DFT results

[DFT-HSE06] Al1 Ge1 K1 O4 (I4̄), on the lattice of KAlSiO4: calculated smallest valence-to-conduction band gap at the same k-point = 6.192 eV